Simulation summary

Within LAK on r2SCAN geometries, ZnO (space group P6_3mc) doped with 8.8×10²⁰ cm⁻³ of Mo replacing 2.08% of the Zn atoms (regularly spaced neutral dopants, constrained to the pristine r2SCAN cell, no SO coupling) (remark: not checked against measurements) is found to have a mean energy of the lowest majority-spin Mo d level in the conduction band (above the valence band edge) of 3.17 eV, a bottom of the lowest majority-spin Mo d level in the conduction band (above the valence band edge) of 3.01 eV, a top of the lowest majority-spin Mo d level in the conduction band (above the valence band edge) of 3.23 eV, an occupancy of the lowest majority-spin Mo d level in the conduction band of 0.0 % and a share on Mo of the lowest majority-spin Mo d level in the conduction band of 55 %. Within TASK on r2SCAN geometries, bulk ZnO (P63mc) in which molybdenum occupies 2.78% of the zinc positions (impurity density 1.2×10²¹ cm⁻³) (neutral dopants in a periodic supercell, lattice constants fixed at the undoped r2SCAN values, 3m site symmetry, without SOC) (remark: not checked against measurements; dopant states pin the Fermi level, so the carrier count is an estimate) is found to have a mean energy of the lowest majority-spin Mo d level in the conduction band (above the valence band edge) of 3.46 eV, a bottom of the lowest majority-spin Mo d level in the conduction band (above the valence band edge) of 3.19 eV, a top of the lowest majority-spin Mo d level in the conduction band (above the valence band edge) of 3.62 eV, an occupancy of the lowest majority-spin Mo d level in the conduction band of 29 % and a share on Mo of the lowest majority-spin Mo d level in the conduction band of 59 %. Within TASK on r2SCAN geometries, bulk ZnO (P63mc) in which molybdenum occupies 6.25% of the zinc positions (impurity density 2.6×10²¹ cm⁻³) (regularly spaced neutral dopants, constrained to the pristine r2SCAN cell, no SO coupling) (remark: not checked against measurements; dopant states pin the Fermi level, so the carrier count is an estimate) is found to have a mean energy of the lowest majority-spin Mo d level in the conduction band (above the valence band edge) of 3.36 eV, a bottom of the lowest majority-spin Mo d level in the conduction band (above the valence band edge) of 3.07 eV, a top of the lowest majority-spin Mo d level in the conduction band (above the valence band edge) of 3.62 eV, an occupancy of the lowest majority-spin Mo d level in the conduction band of 65 % and a share on Mo of the lowest majority-spin Mo d level in the conduction band of 66 %.